Computed values

Compound & Symmetry & System & Functional & Result \\
\hline
orthorhombic LaSn & Cmcm & (001) surface plane, film thickness 13.2 Å & r²SCAN+SOC & work function Φ 3.07 eV \\
rhombohedral ordered SnS$_{0.2}$Te$_{0.8}$ & R$\bar{3}$m & (11$\bar{2}$0) surface plane, film thickness 4.4 Å & HSE06 & IP 4.89 eV \\